compound  space group  functional  remark  formation energy [eV/atom]
Sc5Ni4Zn  P4/mmm  HSE  doubtful: it includes the strain energy of another functional's geometry  -0.5
Rb5CuSb2  R-3m  TPSS  doubtful: it includes the strain energy of another functional's geometry  -0.3
YbPd₄Pt  No. 65  r²SCAN  doubtful: two programs disagree under PBEsol  -0.5
Ru₅Ni₂  No. 166  r²SCAN  -  0.2